Computed values

| Formula | Space group | Case | Theory | Remark | Hole eff. mass (directional harmonic avg.) [m_e] |
|---|---|---|---|---|---|
| triclinic silver lead pyrophosphate | #2 | -2% strain applied along the [100] axis | DFT-PBEsol | doubtful | 2.900 |